Computed values

formula	space group	case	functional	remark	result
intermetallic Co$_{3}$Ni$_{5}$	P2/m	-	HSE	doubtful: the cell isn't fully relaxed	D(E) averaged from about 0.4 eV below to about 0.4 eV above E$_{F}$ 0.338 states/eV per atom; spin polarization P close to the Fermi level -39.62 %; largest atomic spin magnetic moment 2.180 μ_B
LaCo3B2	P6/mmm	-	r²SCAN	-	D(E) averaged from about 0.4 eV below to about 0.4 eV above E$_{F}$ 0.552 states/eV per atom; frequency of the highest optical mode at Γ in the computed cell 597.2 cm-1
intermetallic MoCu$_{2}$Al	Cmmm	-	GGA-PBEsol	-	D(E) averaged from about 0.4 eV below to about 0.4 eV above E$_{F}$ 0.307 states/eV per atom; frequency of the highest optical mode at Γ in the computed cell 368.2 cm-1
hafnium scandium boride (HfScB$_{4}$)	P6/mmm	1 + 1 superlattice	HISS	-	D(E) averaged from about 0.4 eV below to about 0.4 eV above E$_{F}$ 0.172 states/eV per atom
strontium ruthenium silicide (SrRu$_{2}$Si$_{2}$)	I4/mmm	-	vdW-DF2	-	D(E) averaged from about 0.4 eV below to about 0.4 eV above E$_{F}$ 0.433 states/eV per atom
intermetallic HfTiIr$_{2}$	Imma	-	vdW-DF	-	D(E) averaged from about 0.4 eV below to about 0.4 eV above E$_{F}$ 0.767 states/eV per atom
SmAg2In	I4/mmm	-	GGA-PBEsol	-	D(E) averaged from about 0.4 eV below to about 0.4 eV above E$_{F}$ 2.306 states/eV per atom; largest atomic spin magnetic moment 5.432 μ_B
intermetallic Ta$_{2}$W$_{3}$Mo	Amm2	-	r²SCAN	-	D(E) averaged from about 0.4 eV below to about 0.4 eV above E$_{F}$ 0.447 states/eV per atom; frequency of the highest optical mode at Γ in the computed cell 240.8 cm-1; mixing energy relative to W$_{5}$Mo and Ta$_{5}$Mo in the Cmmm structure -95.49 meV/atom
nickel tungsten selenide (NiWSe$_{4}$)	P2/c	-	AM05	-	D(E) averaged from about 0.4 eV below to about 0.4 eV above E$_{F}$ 0.659 states/eV per atom
Cu3Sn2Pb	R32	-	HSE	-	D(E) averaged from about 0.4 eV below to about 0.4 eV above E$_{F}$ 0.307 states/eV per atom
intermetallic MgAuGa	F$\bar{4}$3m	-	optB88-vdW	-	D(E) averaged from about 0.4 eV below to about 0.4 eV above E$_{F}$ 0.393 states/eV per atom
L10 PtPd	-	on the lattice of MnPd	DFT-LDA	-	D(E) averaged from about 0.4 eV below to about 0.4 eV above E$_{F}$ 1.119 states/eV per atom
intermetallic Ca$_{4}$Co	Pm$\bar{3}$m	-	DFT-LDA	-	D(E) averaged from about 0.4 eV below to about 0.4 eV above E$_{F}$ 0.985 states/eV per atom
intermetallic ZrPd$_{2}$Hg	Fmmm	-	r²SCAN	-	D(E) averaged from about 0.4 eV below to about 0.4 eV above E$_{F}$ 0.681 states/eV per atom; frequency of the highest optical mode at Γ in the computed cell 196.1 cm-1
intermetallic Zr$_{8}$FeNi$_{3}$	P422	-	AM05	-	D(E) averaged from about 0.4 eV below to about 0.4 eV above E$_{F}$ 1.223 states/eV per atom
intermetallic ZrGaAl$_{2}$	Fmmm	-	HISS	-	D(E) averaged from about 0.4 eV below to about 0.4 eV above E$_{F}$ 0.242 states/eV per atom